Computed values

## Mg2TiSiO6 [R3]
PBE results
m_e*: 2.11 m0

## Ta (tantalum) [Im-3m], external pressure of 1.5 GPa
PBEsol results
a: 3.275 Å
crystal density: 17.11 g/cm^3
average nearest-neighbour interatomic distance: 2.836 Å
minimum distance from Ta to its nearest neighbors: 2.836 Å
maximum first-shell Ta–neighbour separation r_max: 2.836 Å
ΔV/V_0: -0.698 %
lab value: Ta (cubic, Im-3m) at ambient pressure: a = 3.3 Å, density 16.6 g/cm³

## Bi₄O₄SeTe [C2/m]
MACE-MPA-0 (machine-learned potential) results
bulk modulus: 86 GPa

## VTaSe₅ [Pm]
PET-OMAD-S+D3(BJ) (machine-learned potential) results
average volume per atom: 25.0 Å³/atom

## Sb₂CO₅ [Imm2], external pressure of 4.5 GPa
PBE+D3(BJ) results
a: 3.386 Å
b-axis length: 4.462 Å
c-axis length: 13.16 Å
crystal density: 5.606 g/cm^3
average nearest-neighbour interatomic distance: 1.717 Å
minimum distance from C to its nearest neighbors: 1.281 Å

## Ti₂TaHfSi₄ [Pmm2]
MACE-MPA-0 (machine-learned potential) results
remark: without LO-TO splitting
highest Γ-point phonon frequency: 371 cm-1

## monoclinic aluminum niobate [C2/m], uniaxial strain ε = +1.2% along [100]
LAK results
strain energy per atom: 1.080 meV/atom
applied uniaxial stress (σ > 0 for tension): 2.645 GPa

## ordered GaTe₀.₂₅Se₀.₃₇₅S₀.₃₇₅ [P3m1]
PBE0 results
theoretical E_g: 1.70 eV

## Co₃PtGe₂Si₂ [Pm], uniaxial strain ε = +1% along [001]
PBEsol results
average DOS within approximately ±0.2 eV of the Fermi level: 0.391 states/eV per atom
strain energy per atom: 0.653 meV/atom
applied uniaxial stress (σ > 0 for tension): 1.858 GPa

## ZrHf₂S₃Se₃, sheet, uniaxial Δa/a_0 = +0.5%, with a the shortest lattice vector
HSE06@PBE results
ionization energy: 6.24 eV

## Al8P3As5 [Amm2]
GFN1-xTB (tight binding) results
bulk modulus: 69 GPa

## ordered SrHf₀.₅Zr₀.₅O₃ [Fm-3m]
HSE06@PBE results
theoretical minimum direct energy gap: 5.370 eV

## NiCo₆Ru [Pm]
PBEsol results
ΔH_f: 0.09 eV atom⁻¹

## ordered W₀.₅Mo₀.₅Se₀.₇₅S₀.₂₅Te, sheet
r²SCAN results
m_e*: 0.50 m0

## Ta₄CN₃ [R-3m], external pressure of 2.5 GPa
PBE results
average DOS within approximately ±0.2 eV of the Fermi level: 0.355 states/eV per atom

## ZrSnPtSe6 [R3]
rev-vdW-DF2 results
a: 6.515 Å
c-axis length: 18.22 Å
crystal density: 6.535 g/cm^3
average nearest-neighbour interatomic distance: 2.588 Å